First-principles data

| crystal | space group | system | experimental value | theory | remark | result |
|---|---|---|---|---|---|---|
| Mg4SSe2Te | P3m1 | - | - | GGA-PBE | - | ρ 3.120 g cm⁻³; average nearest-neighbour interatomic distance 2.575 Å; length of lattice vector a 4.290 Å; c lattice constant 13.85 Å; average Mg-site bond length (4 nearest neighbors) 2.622 Å |
| YAl2 (yttrium dialuminide) | Fd-3m | - | density = 3.933 g/cm³ (X-ray density), a = 7.86 Å (MgCu2 type (C15)) | GGA-PBEsol | - | ρ 3.988 g cm⁻³; average nearest-neighbour interatomic distance 2.919 Å; length of lattice vector a 7.808 Å; average Y-site bond length (16 nearest neighbors) 3.273 Å |
| Cu3PSb | P-6m2 | - | - | GGA-PBEsol | - | ρ 6.184 g cm⁻³; average nearest-neighbour interatomic distance 2.268 Å; length of lattice vector a 3.992 Å; c lattice constant 6.682 Å; average Sb-site bond length (6 nearest neighbors) 2.595 Å |
| rocksalt lithium fluoride | - | (001) in-plane biaxial strain of +0.5% | unstrained LiF (NaCl structure, Fm-3m): density = 2.638 g/cm³ | GGA-PBE | - | ρ 2.561 g cm⁻³; average nearest-neighbour interatomic distance 2.021 Å; distance from fluorine to the closest atom in its first coordination shell 2.021 Å; longest F bond length in the first coordination shell 2.040 Å; (001) out-of-plane strain -0.409 % |
| SrGeS3 | R32 | - | - | GGA-PBE | - | ρ 3.493 g cm⁻³; average nearest-neighbour interatomic distance 2.559 Å; length of lattice vector a 7.029 Å; c lattice constant 17.09 Å; average S-site bond length (2 nearest neighbors) 2.509 Å |
| NiIrRuSi6 | I4mm | - | - | GGA-PBE | - | ρ 6.518 g cm⁻³; average nearest-neighbour interatomic distance 2.408 Å; length of lattice vector a 3.924 Å; c lattice constant 17.23 Å; average Ir-site bond length (8 nearest neighbors) 2.471 Å |
| Ni7Pd | Fm-3m | - | - | GGA-PBEsol | - | ρ 9.769 g cm⁻³; average nearest-neighbour interatomic distance 2.496 Å; length of lattice vector a 7.059 Å; average Pd-site bond length (12 nearest neighbors) 2.496 Å |
| Au2Se3 (gold(III) selenide) | Fdd2 | - | Au2Se3 (amorphous): density = 4.65 g/cm³ | GGA-PBE | - | ρ 8.578 g cm⁻³; average nearest-neighbour interatomic distance 2.516 Å; length of lattice vector a 12.05 Å; unit cell dimension b 14.87 Å; c lattice constant 5.454 Å; mean distance between the Se site and its first-shell neighbors 2.537 Å |
| LiZnN (lithium zinc nitride) | P4/nmm | - | LiZnN (antifluorite type, F-43m): density = 4.61 g/cm³ | LDA | - | ρ 4.900 g cm⁻³; average nearest-neighbour interatomic distance 2.113 Å |
| Ga4ZnCdO8 | F-43m | uniaxially strained by -1.2% along [110] | - | GGA-PBEsol | - | ρ 6.343 g cm⁻³; average nearest-neighbour interatomic distance 1.999 Å; distance from gallium to the closest atom in its first coordination shell 1.976 Å; longest Ga bond length in the first coordination shell 2.043 Å; average strain perpendicular to the loading direction 0.400 % |
| TiZrBa2Se6 | Pmm2 | - | - | GGA-PBE | - | ρ 5.249 g cm⁻³; average nearest-neighbour interatomic distance 2.732 Å; length of lattice vector a 5.186 Å; unit cell dimension b 10.26 Å; c lattice constant 5.280 Å; mean distance between the Se site and its first-shell neighbors 2.582 Å |
| Hg2TeS | P-4m2 | - | - | GGA-PBEsol | - | ρ 7.788 g cm⁻³; average nearest-neighbour interatomic distance 2.644 Å; length of lattice vector a 4.397 Å; c lattice constant 6.186 Å; average Hg-site bond length (4 nearest neighbors) 2.691 Å |
| Pb6C5Ge | P3m1 | - | - | rev-vdW-DF2 | - | ρ 9.082 g cm⁻³; average nearest-neighbour interatomic distance 2.347 Å; length of lattice vector a 3.844 Å; c lattice constant 19.66 Å; mean distance between the Pb site and its first-shell neighbors 2.334 Å |
| BAl3As4 | Amm2 | - | - | GGA-PBEsol | - | ρ 3.958 g cm⁻³; average nearest-neighbour interatomic distance 2.277 Å; length of lattice vector a 3.847 Å; unit cell dimension b 7.751 Å; c lattice constant 11.02 Å; average B-site bond length (4 nearest neighbors) 2.204 Å |
| Ga2PdSi2 | P-3m1 | - | - | LDA | - | ρ 5.963 g cm⁻³; average nearest-neighbour interatomic distance 2.457 Å; length of lattice vector a 3.632 Å; c lattice constant 7.363 Å; average Ga-site bond length (7 nearest neighbors) 2.652 Å |
| TiIrO3 | R3 | - | - | GGA-PBE | - | ρ 8.730 g cm⁻³; average nearest-neighbour interatomic distance 1.993 Å; length of lattice vector a 4.990 Å; c lattice constant 15.25 Å; average Ir-site bond length (6 nearest neighbors) 2.116 Å |
| ZrSc2N2S2 | P-6m2 | - | - | GGA-PBE | - | ρ 3.783 g cm⁻³; average nearest-neighbour interatomic distance 2.366 Å; length of lattice vector a 3.499 Å; c lattice constant 11.31 Å; average Sc-site bond length (7 nearest neighbors) 2.560 Å |
| TiPbO2Te | P4mm | - | - | GGA-PBEsol | - | ρ 7.198 g cm⁻³; average nearest-neighbour interatomic distance 2.215 Å; length of lattice vector a 3.868 Å; c lattice constant 6.394 Å; mean distance between the Te site and its first-shell neighbors 2.600 Å |
| cubic spinel Rh2CuO4 | - | (001) in-plane biaxial strain of +1% | - | GGA-PBEsol | - | ρ 7.169 g cm⁻³; average nearest-neighbour interatomic distance 2.018 Å; distance from copper to the closest atom in its first coordination shell 2.009 Å; longest Cu bond length in the first coordination shell 2.009 Å; (001) out-of-plane strain -1.834 % |
| Sn | P63/mmc | - | Sn (white, tetragonal, I41/amd): density = 7.287 g/cm³ | GGA-PBEsol | - | ρ 5.692 g cm⁻³; average nearest-neighbour interatomic distance 2.818 Å; length of lattice vector a 4.609 Å; c lattice constant 15.06 Å; average Sn-site bond length (4 nearest neighbors) 2.823 Å |
| ZnMnTe2 | R3m | - | - | GGA-PBEsol | not the ground state | ρ 5.382 g cm⁻³; average nearest-neighbour interatomic distance 2.645 Å; length of lattice vector a 4.339 Å; c lattice constant 21.31 Å; shortest Zn–X distance (X any atom) 2.629 Å |
| MnTi2CN2 | P3m1 | - | - | GGA-PBEsol | - | ρ 5.856 g cm⁻³; average nearest-neighbour interatomic distance 2.040 Å; length of lattice vector a 2.966 Å; c lattice constant 7.098 Å; average Mn-site bond length (6 nearest neighbors) 2.047 Å |
| LaFePtGa2 | I-4m2 | - | - | GGA-PBE | - | ρ 9.132 g cm⁻³; average nearest-neighbour interatomic distance 2.668 Å; length of lattice vector a 4.254 Å; c lattice constant 10.64 Å; average Ga-site bond length (5 nearest neighbors) 2.539 Å |
| SnTiZn | P63/mmc | - | - | GGA-PBE | - | ρ 7.061 g cm⁻³; average nearest-neighbour interatomic distance 2.761 Å; length of lattice vector a 4.639 Å; c lattice constant 5.853 Å; average Zn-site bond length (11 nearest neighbors) 2.927 Å |